First-principles data

gallium(III) arsenide, Si-Li pair (Si_As–Li_i), trigonal C_3v center, charge q = 0; PBEsol at r2SCAN's lattice; Li–Si bond length at the defect (64-site supercell, single k-point) 2.472 angstrom; average distance between the defect Si and its 4 neighbouring Ga atoms in a supercell of 64 lattice sites sampled at a single k-point 2.403 angstrom